First-principles data

- CdSnF$_{6}$ (cadmium tin fluoride) [No. 225], at 16 GPa: DFT (LDA) theoretical bandgap 3.8 eV
- W$_{3}$MoS$_{3}$Se$_{5}$ [No. 156], -1% biaxial strain in the (0001) plane: MS2 theoretical bandgap 0.8 eV